First-principles data

Crystal, Symmetry, System, measured, Theory, Remark, Result
Mo2S2SeTe, P3m1, "Bi substitutional on Se, site fraction 1/4", -, PBE+D3(BJ), -, unit cell dimension a 3.285 Å; average bond length at the dopant site (3 nearest neighbors) 2.845 Å; change in cell volume per atom 1.105 %
HfZrSiGeO8, I-4m2, -, -, RPBE, -, hole effective mass (harmonic mean over directions) 2.916 m0
aluminium thiophosphate, I222, "I substitutional on S, dopant: I, 6.25%", -, HSE06, "doubtful: the run may have ended in a false, metastable or unconverged electronic or spin state", calculated widest DOS gap near the Fermi level EF 1.681 eV; calculated HOMO-LUMO gap 0.000 eV; total spin magnetic moment of the cell 0.000 μ_B; largest on-site spin moment 0.000 μ_B
InGa3Se4, Cm, "sheet, 1 layer", -, PET-OMat-S+D3(BJ) (machine-learned potential), -, cleavage energy Ecl 0.30 J/m^2
Al2PSb, P3m1, -, -, PBEsol, -, K0 65 GPa
Sc2TaNbO8, Immm, "(001) facet, slab thickness = 10.3 Å", -, PBE, -, valence band maximum below the vacuum level 6.96 eV
CoPtAl2, P4/mmm, "(110) facet, slab thickness = 4.2 Å", -, r2SCAN, -, calculated band gap Eg 0.00 eV
NiAs-type magnesium telluride, P63/mmc, "(10-10) facet, slab thickness = 7.2 Å", -, SevenNet-l3i5 (machine-learned potential), -, E_surf 0.26 J/m^2
Ca2Zn2S3Se, P3m1, "(11-20) surface, 4.2 Å film", -, r2SCAN, -, valence band maximum below the vacuum level 5.81 eV
AgCoAl, I4mm, "neutral Co vacancy defect, supercell size: 27 atoms", -, PBEsol, -, mean outward displacement of first-shell atoms from the defect site -0.101 Å; maximum atomic displacement in the host lattice 0.128 Å
lead monoselenide, Cmcm, "two-dimensional (2D) nanosheet, N = 4 layers", -, PBE, -, valence band maximum below the vacuum level 4.31 eV
Sn3S2Se4, -, two-dimensional (2D) nanosheet, -, PBE0@PBE, -, valence band maximum below the vacuum level 7.02 eV
InScZnO4, R3m, "(11-20) facet, slab thickness = 3.4 Å", -, PBEsol, -, mean nearest-neighbor separation 1.960 Å; slab thickness between the outermost nuclei 2.580 Å; shortest interatomic distance 1.891 Å
chalcopyrite AgGaS2, I-42d, "(110) surface, 4.1 Å film", -, PBE, -, mean nearest-neighbor separation 2.302 Å; slab thickness between the outermost nuclei 3.145 Å; shortest interatomic distance 2.248 Å
silicon(IV) selenide, Ibam, -, SiSe2 (phase not stated): band gap = 2.4 eV, PBE+D3(BJ), -, calculated widest DOS gap near the Fermi level EF 1.435 eV; calculated HOMO-LUMO gap 1.435 eV
HfTiO4, P-421m, "(100) surface, 4.7 Å film", -, PBE, -, electron affinity (EA) 3.80 eV
MoReS4, Pm, "sheet, 2 layers", -, r2SCAN+rVV10, -, E_vac − EF 4.55 eV
InGaNAs, R3m, "(11-20) facet, slab thickness = 7.2 Å", -, r2SCAN, -, valence band maximum below the vacuum level 4.81 eV
TaIrO4, Pmn21, "Sb substitutional on Ta, dopant: Sb, 25%", -, r2SCAN, -, unit cell dimension a 3.187 Å; lattice constant b 9.441 Å; lattice constant c 4.641 Å; average bond length at the dopant site (6 nearest neighbors) 2.239 Å; change in cell volume per atom 2.775 %
CsKHCl, P4mm, -, -, PBEsol+D3(BJ), -, calculated widest DOS gap near the Fermi level EF 2.944 eV; calculated HOMO-LUMO gap 2.944 eV
germanium(IV) selenide, P-3m1, "two-dimensional (2D) nanosheet, 1 layer thick", -, PBE+D3(BJ), -, mean nearest-neighbor separation 2.571 Å; thickness t measured between outermost atomic centres 3.047 Å; unit cell dimension a 3.586 Å
InGa2As2Sb, Cm, "neutral Ga vacancy, under -1% of biaxial strain in the (001) plane (on the ordered crystal's own axes), 30-atom cell", -, PBE, -, calculated HOMO-LUMO gap 0.000 eV
BiSbSe3, R3m, -, -, LDA, -, formation energy from the elements -0.31 eV atom⁻¹
ZrTaSnSe6, P3m1, -, -, r2SCAN+D3(BJ), doubtful, density of states within about 0.4 eV of the Fermi energy 0.253 states/eV per atom
AuCuSn8, C222, "(010) facet, slab thickness = 6.1 Å", -, PBEsol, -, E_vac − EF 3.74 eV
Ba3CaH8, Pm-3m, "neutral Ba vacancy defect, 48-site supercell, all Δμ = 0 relative to the elemental phases", -, r2SCAN, doubtful: it includes the strain energy of another functional's geometry, formation energy 6.74 eV
Zn2HgSeTe2, P3m1, "Ga substituting for Zn (next to 3 Se and 1 Te), 1 in 8", -, LDA, "doubtful: the moment doesn't fit the electron count, so bands are partly filled on this k-mesh", calculated HOMO-LUMO gap 0.000 eV
ScInAl2N4, P3m1, "(11-20) facet, slab thickness = 6.6 Å", -, PBE, -, electron affinity (EA) 3.25 eV
Cs2HfCl6, Fm-3m, "(111) surface, 11.9 Å film", -, PBEsol, -, E_surf 0.06 J/m^2
Ga3Al2As4Sb, Imm2, "(010) surface, 6.2 Å film", -, PBE, -, mean nearest-neighbor separation 2.501 Å; slab thickness between the outermost nuclei 4.895 Å; shortest interatomic distance 2.465 Å
Hf2TiC3, P2/m, -, -, LDA, -, density of states within about 0.4 eV of the Fermi energy 0.152 states/eV per atom
Li2ZnCdP2, P-4m2, -, -, WC, -, c13 38.75 GPa; c33 119.7 GPa; c44 49.54 GPa